DFT results

Compound & Symmetry & Theory & Remark & E$_f$ [eV atom⁻¹] \\
\hline
orthorhombic OZr$_2$ & Pnnm & r²SCAN+D3(BJ)-ATM & - & -2.00 \\
Mg3ZnSe4 & I-42m & AM05 & - & -1.06 \\
tetragonal Mg$_2$SrY & P4/mmm & DFT (LDA) & doubtful: it includes the strain energy of another functional's geometry & -0.04 \\
tetragonal Cd$_2$HgPbSe$_4$ & I$\bar{4}$2m & DFT-PBEsol & - & -0.38 \\
orthorhombic Cr$_2$InO$_{12}$Sc$_3$ & Amm2 & LAK & doubtful: it includes the strain energy of another functional's geometry & -2.61 \\
hexagonal Bi$_2$GaHf$_3$Zr$_3$ & P$\bar{6}$2m & DFT-HSE06 & doubtful: it includes the strain energy of another functional's geometry & -0.51 \\
Hg2CuTi-type CoGaMn$_2$ & - & N12 & doubtful: it includes the strain energy of another functional's geometry & -0.26 \\
Hf4TaNb2C7 & Cm & PET-MAD-S 1.6 (machine-learned potential) & - & -0.97 \\
CoAu3Al6 & P3m1 & DFT-PBEsol & - & -0.43 \\
Co10MoWSi8 & I4/mmm & DFT-PBEsol & - & -0.47 \\
Y2Pt6Al & C2/m & DFT-r2SCAN & - & -1.17 \\
Nb2Pt3S2Se8 & C2/m & rev-vdW-DF2 & - & -0.55 \\
Zr4Au4AlGa3 & P-43m & r²SCAN+SOC & - & -0.70 \\
Pb6SeS3Te2 & C2 & PET-OMAD-S (machine-learned potential) & - & -0.46 \\
orthorhombic CoV$_5$ & Cmmm & PET-OMat-S (machine-learned potential) & - & -0.10 \\
monoclinic Al$_5$As$_3$Sb$_2$ & Cm & DFT-PBEsol & - & -0.28 \\